Simulation summary

We ran transition-state theory on r2SCAN+rVV10 on the reaction RuCpEt(CO)2 → Ru(C5H5)Et(CO)* + CO* (RuCpEt(CO)2 = dicarbonyl(cyclopentadienyl)(ethyl)ruthenium) at a full inhibitor layer of bis(dimethylamino)dimethylsilane (bound by SiMe2(NMe2)2 → SiC6H17N2* + ½ H2; 1.9 per nm²), less one molecule per cell, on bare Ru(0001) slab (1.57 nm² supercell, gas pressure 10 Pa) (remark: not checked against measurements; an unconfirmed saddle; with estimated vibrations) and found that its Arrhenius activation energy of the reaction from the adsorbed state at 250 °C is 0.05 eV, its log10 of the forward prefactor in s⁻¹ at 250 °C, with the adsorbed state as the initial state is 13.1, its log10[k(250 °C)/s⁻¹] for the adsorbed precursor state reacting is 12.6, its log10 of the reverse rate constant in s⁻¹ at 250 °C is 4.8 and its log10 of the probability of reaction per gas-surface collision at 250 °C is 0.0. When the reaction O-H* + SiMe3(NEt2) → O-SiMe3* + HNEt2 (SiMe3(NEt2) = (diethylamino)trimethylsilane) on amorphous SiO2 with 4.1 OH/nm² (1.45 nm² supercell, gas pressure 10 Pa) is calculated with transition-state theory on HSE06-D3(BJ)//r2SCAN+rVV10 (remark: r2SCAN+rVV10 missed its lab check on sticking probabilities; one patch of a glass that a learned potential made; the adsorbed and transition states count from slightly different forms of the surface; the reference surface relaxed to a lower form; the slab has a lower form), the Arrhenius activation energy of the reaction from the adsorbed state at 250 °C is 0.52 eV and the log10[k(250 °C)/s⁻¹] for the adsorbed precursor state reacting is 6.6. We ran transition-state theory on rev-vdW-DF2//r2SCAN+rVV10 on the reaction N-H* + MoCl5 → N-MoCl4* + HCl at a full inhibitor layer of 1,2,4-triazole (bound by triazole + NH2* → C2H2N3* + NH3; 3.4 per nm²), less one molecule per cell, on a-Si3N4 surface bearing 4.3 NH2 groups and 4.3 NH groups per nm² (1.16 nm² supercell, gas pressure 10 Pa) (remark: not checked against measurements; an unconfirmed saddle; its edge-sharing tetrahedra may be unusually reactive; one patch of a glass that a learned potential made; the slab has a lower form; with estimated vibrations) and found that its Arrhenius activation energy of the reaction from the adsorbed state at 400 °C is 1.55 eV, its log10[k(400 °C)/s⁻¹] for the adsorbed precursor state reacting is 1.6, its log10 of the reverse rate constant in s⁻¹ at 400 °C is 11.0 and its log10 of the probability of reaction per gas-surface collision at 400 °C is -5.7. We ran transition-state theory on r2SCAN+rVV10 on the reaction [C2H3O2]* + Mo(cht)(CO)3 → [C2H3O2]Mo(cht)(CO)2* + CO (Mo(cht)(CO)3 = tricarbonyl(cycloheptatriene)molybdenum) at a full inhibitor layer of acetic acid (bound by AcOH + OH* → C2H3O2* + H2O; 5.4 per nm²) on amorphous Al2O3 with 7.2 OH/nm² (1.11 nm² supercell, gas pressure 10 Pa) (remark: not checked against measurements; an unconfirmed saddle; one patch of a glass that a learned potential made; the reference layer relaxed to a lower form; the slab has a lower form; with estimated vibrations) and found that its Arrhenius activation energy of the reaction from the adsorbed state at 250 °C is 1.70 eV, its log10 of the forward prefactor in s⁻¹ at 250 °C, with the adsorbed state as the initial state is 13.4, its log10[k(250 °C)/s⁻¹] for the adsorbed precursor state reacting is -3.0, its log10 of the reverse rate constant in s⁻¹ at 250 °C is 8.7 and its log10 of the probability of reaction per gas-surface collision at 250 °C is -14.9. When the reaction Ta(NtBu)(NMe2)3 → C10H26N4Ta* + H* (by C-H scission; Ta(NtBu)(NMe2)3 = (tert-butylimido)tris(dimethylamido)tantalum) at a full inhibitor layer of butanethiol (bound by BuSH → C4H9* + S* + ½ H2; 2.7 per nm²) on bare W(110) (1.48 nm² cell, gas at 10 Pa) is calculated with transition-state theory on r2SCAN+rVV10 (remark: not checked against measurements; with estimated vibrations), the Arrhenius activation energy of the reaction from the adsorbed state at 250 °C is 1.11 eV, the log10 of the forward prefactor in s⁻¹ at 250 °C, with the adsorbed state as the initial state is 9.1, the log10[k(250 °C)/s⁻¹] for the adsorbed precursor state reacting is -1.6, the log10 of the reverse rate constant in s⁻¹ at 250 °C is 8.8 and the log10 of the probability of reaction per gas-surface collision at 250 °C is -13.6. When the reaction OH* + aniline → NHPh* + H2O on hydroxylated monoclinic HfO2(-111) surface with 2.3 terminal and 2.3 bridging OH groups per nm² (1.31 nm² supercell, gas pressure 10 Pa) is calculated with transition-state theory on optB88-vdW//r2SCAN+rVV10 (remark: r2SCAN+rVV10 missed its lab check on sticking probabilities; a lower path may exist; an unconfirmed saddle; with estimated vibrations), the Arrhenius activation energy of the reaction from the adsorbed state at 250 °C is 1.22 eV, the log10[k(250 °C)/s⁻¹] for the adsorbed precursor state reacting is 2.0, the log10 of the reverse rate constant in s⁻¹ at 250 °C is 9.2 and the log10 of the probability of reaction per gas-surface collision at 250 °C is -3.1.